Computed values

compound; case; theory; remark; result
bare (110) face of tungsten; "dichlorobis(cyclopentadienyl)hafnium adsorbed on a full inhibitor layer of butanethiol (bound by BuSH → C4H9* + S* + ½ H2; 2.7 per nm²), 1.48 nm² supercell"; transition-state theory on rev-vdW-DF2//r²SCAN+rVV10; "not checked against measurements; with estimated vibrations"; "Arrhenius activation energy of molecular desorption (250 °C) 0.67 eV; log10 of the rate constant of molecular desorption in s⁻¹ (150 °C) 9.6; log10 of the rate constant of molecular desorption in s⁻¹ (250 °C) 11.2; log10 of the rate constant of molecular desorption in s⁻¹ (350 °C) 12.2"
Ru(0001) + (2×2)-O_hcp at θ = 1/4; H2 adsorbed, 1.01 nm² supercell; transition-state theory on optB88-vdW//r²SCAN+rVV10; not checked against measurements; "Arrhenius activation energy of molecular desorption (250 °C) 0.39 eV; log10 of the rate constant of molecular desorption in s⁻¹ (150 °C) 10.1; log10 of the rate constant of molecular desorption in s⁻¹ (250 °C) 11.0; log10 of the rate constant of molecular desorption in s⁻¹ (350 °C) 11.6; log10 of the rate constant of molecular desorption in s⁻¹ (450 °C) 12.0"
amorphous SiO2 with 4.1 OH per nm²; "tricarbonyl(2,3-dimethylbutadiene)ruthenium adsorbed on a full inhibitor layer of acetic acid (bound by AcOH + OH* → C2H3O2* + H2O; 3.4 per nm²), less one molecule per cell,, 1.45 nm² cell"; transition-state theory on r²SCAN+rVV10; "not checked against measurements; one patch of a glass that a learned potential made; the slab has a lower form; with estimated vibrations"; "Arrhenius activation energy of molecular desorption (250 °C) 0.62 eV; log10 of the prefactor of molecular desorption in s⁻¹ (250 °C) 18.4; log10 of the rate constant of molecular desorption in s⁻¹ (150 °C) 11.0; log10 of the rate constant of molecular desorption in s⁻¹ (250 °C) 12.4"
amorphous Si3N4 surface with 4.3 NH2 nm⁻² and 4.3 NH nm⁻²; "HfCl4 adsorbed on a full inhibitor layer of butyltrihydroxysilane (bound by Si(nBu)(OH)3 + NH2* → SiC4H11O3* + NH3; 3.4 per nm²), 1.16 nm² supercell"; transition-state theory on optB88-vdW//r²SCAN+rVV10; "not checked against measurements; it binds more strongly between the inhibitors; one patch of a glass that a learned potential made; rates may be too high at low temperature; the slab has a lower form; with estimated vibrations"; "Arrhenius activation energy of molecular desorption (250 °C) 1.03 eV; log10 of the rate constant of molecular desorption in s⁻¹ (150 °C) 6.5; log10 of the rate constant of molecular desorption in s⁻¹ (250 °C) 8.9; log10 of the rate constant of molecular desorption in s⁻¹ (350 °C) 10.5"
bare Mo(110); "MoO2Br2 adsorbed on a full inhibitor layer of acetylacetone (enol) (bound by Hacac → C5H7O2* + ½ H2; 3.3 per nm²), 1.54 nm² cell"; transition-state theory on r²SCAN+rVV10; "not checked against measurements; it binds more strongly between the inhibitors; rates may be too high at low temperature; the adsorbed precursor is ionized, so this holds only at about one per cell; with estimated vibrations"; "Arrhenius activation energy of molecular desorption (400 °C) 0.71 eV; log10 of the prefactor of molecular desorption in s⁻¹ (400 °C) 17.0; log10 of the rate constant of molecular desorption in s⁻¹ (250 °C) 10.1; log10 of the rate constant of molecular desorption in s⁻¹ (400 °C) 11.7; log10 of the rate constant of molecular desorption in s⁻¹ (550 °C) 12.6"
amorphous HfO2 with 6.7 OH per 100 Å² of surface; "tetrakis(dimethylamido)hafnium adsorbed on a full inhibitor layer of butylphosphonic acid (bound by BuPO3H2 + OH* → PC4H10O3* + H2O; 3.3 per nm²), less one molecule per cell,, 1.19 nm² supercell"; transition-state theory on rev-vdW-DF2//r²SCAN+rVV10; "not checked against measurements; one patch of a glass that a learned potential made; with estimated vibrations"; "Arrhenius activation energy of molecular desorption (250 °C) 0.86 eV; log10 of the rate constant of molecular desorption in s⁻¹ (150 °C) 8.8; log10 of the rate constant of molecular desorption in s⁻¹ (250 °C) 10.8; log10 of the rate constant of molecular desorption in s⁻¹ (350 °C) 12.1"
clean (100)-oriented TiN surface; "tricarbonyl(trimethylenemethane)ruthenium adsorbed on a full inhibitor layer of pyrrole (bound by pyrrole → C4H4N* + ½ H2; 3.9 per nm²), less one molecule per cell,, 1.78 nm² supercell"; transition-state theory on optB88-vdW//r²SCAN+rVV10; "not checked against measurements; the inhibitors move aside, over an unknown barrier; with estimated vibrations"; "Arrhenius activation energy of molecular desorption (250 °C) 1.17 eV; log10 of the rate constant of molecular desorption in s⁻¹ (150 °C) 3.5; log10 of the rate constant of molecular desorption in s⁻¹ (250 °C) 6.2; log10 of the rate constant of molecular desorption in s⁻¹ (350 °C) 8.0"
amorphous Al2O3 with 7.2 OH per 100 Å² of surface; "bis(ethylbenzene)molybdenum adsorbed on a full inhibitor layer of acetic acid (bound by AcOH + OH* → C2H3O2* + H2O; 5.4 per nm²), 1.11 nm² supercell"; transition-state theory on r²SCAN+rVV10; "not checked against measurements; one patch of a glass that a learned potential made; the reference layer relaxed to a lower form; the slab has a lower form; with estimated vibrations"; "Arrhenius activation energy of molecular desorption (250 °C) 0.68 eV; log10 of the prefactor of molecular desorption in s⁻¹ (250 °C) 18.4; log10 of the rate constant of molecular desorption in s⁻¹ (150 °C) 10.3; log10 of the rate constant of molecular desorption in s⁻¹ (250 °C) 11.8; log10 of the rate constant of molecular desorption in s⁻¹ (350 °C) 12.9"